First-principles data

HSE06 (relaxed in HSE06) gives O_i in a-In-Ga-Zn-O (In:Ga:Zn = 2:1:2) (remark: a learned potential made the glass; not checked against measurements; it may sooner change its charge at some sites; a lower hop is often missed) a standard deviation over sites of the lowest single-hop barrier (charge -2, the spare oxide ion moves on) of 0.25 eV. HISS predicts that interstitial Cl in amorphous InGaZnO4 of low density (5.53 g/cm³) (remark: a learned potential made the glass; not checked against measurements; a lower hop is often missed; one hop doesn't show how mobile it is) has a standard deviation over sites of the lowest single-hop barrier (charge -1, Cl moves to another place) of 0.35 eV. DD-PBE0 gives O_i in a-In-Ga-Zn-O (In:Ga:Zn = 1:1:2) (remark: a learned potential made the glass; not checked against measurements; it may sooner change its charge at most sites; a lower hop is often missed) a standard deviation over sites of the lowest single-hop barrier (charge 0, the O-O bond passes to another pair of O) of 0.21 eV.